Calculated properties

According to PBE+D3, the (001) surface of CuS2 (space group Pa-3) (5.7 Å film) (remark: doubtful: it includes the strain energy of another functional's geometry) has a surface formation energy of 0.51 J/m^2.
At the SCAN level, the (010) surface of TiSi (space group Cmmm) (10.3 Å film) (remark: doubtful: it includes the strain energy of another functional's geometry) shows a surface formation energy of 1.21 J/m^2.
According to DFT (PBE), the (1 0 0) surface of marcasite-type RuSb₂ (15.0 Å film) has a surface formation energy of 1.60 J/m^2.
According to SevenNet-l3i5 (machine-learned potential), the (001) surface of HfO2 (space group Pbca) (5.0 Å film) has a surface formation energy of 1.46 J/m^2.
At the DFT (PBE) level, the (0 1 0) surface of In₃P₂As (space group Imm2) (6.4 Å film) shows a surface formation energy of 0.62 J/m^2.
According to PET-OMAD-S (machine-learned potential), the (1 1 0) surface of ordered RuGa₀.₅Al₀.₅ (space group P4/mmm) (6.3 Å film) has a surface formation energy of 2.04 J/m^2.
According to DFT (LDA), the (0001) surface of low quartz (SiO₂) (5.5 Å film) (remark: doubtful: it includes the strain energy of another functional's geometry) has a surface formation energy of 2.54 J/m^2. Experiment gives SiO2 (quartz, P3121) a mean surface energy of 0.78 J/m² (powder).
According to DFT (PBE), the (0 1 0) surface of ordered Hf₀.₅Ti₀.₅S₂ (space group Pc) (6.2 Å film) has a surface formation energy of 0.19 J/m^2.
According to DFT (PBEsol), the (112̄0) surface of ordered Ga₀.₅Al₀.₅N (space group R3̄m) (8.8 Å film) has a surface formation energy of 2.55 J/m^2.
At the DFT (LDA) level, the (112̄0) surface of RuCuAl₄ (space group R3̄m) (6.1 Å film) shows a surface formation energy of 1.61 J/m^2.
According to DFT (LDA), the (100) surface of LaCo2Ge2 (space group I4/mmm) (4.0 Å film) (remark: doubtful: it includes the strain energy of another functional's geometry) has a surface formation energy of 1.68 J/m^2.
At the DFT (r2SCAN) level, the (0 0 1) surface of W₂MoSi₆ (space group C2/m) (4.5 Å film) shows a surface formation energy of 2.57 J/m^2.
At the DFT (PBEsol) level, the (1 0 0) surface of ordered W₀.₅Mo₀.₅ (space group Cmmm) (6.3 Å film) shows a surface formation energy of 3.97 J/m^2.
According to MACE-MPA-0 (machine-learned potential), the (112̄0) surface of WC-type VN (space group P6̄m2) (4.1 Å film) has a surface formation energy of 2.07 J/m^2.
According to SevenNet-l3i5 (machine-learned potential), the (112̄0) surface of CoNiSi₄ (space group R3̄m) (7.5 Å film) has a surface formation energy of 1.42 J/m^2.
According to PET-OMat-S (machine-learned potential), the (1 1 0) surface of RhNiAl₂ (space group P4/mmm) (8.4 Å film) has a surface formation energy of 1.57 J/m^2.